Calculated properties

r2SCAN+rVV10 run on Zr2Ni2GeSi (P4mm) finished: density of states within about 0.2 eV of the Fermi level = 0.518 states/eV per atom
HSE06+D3(BJ) run on FeTaCSe2 (P3m1) finished: density of states within about 0.2 eV of the Fermi level = 0.242 states/eV per atom, shear modulus (Hill average) = 52.41 GPa, Young's modulus (Hill average) = 130.9 GPa, elastic constant C11 = 239.3 GPa, elastic constant C12 = 59.83 GPa, elastic constant C13 = 44.32 GPa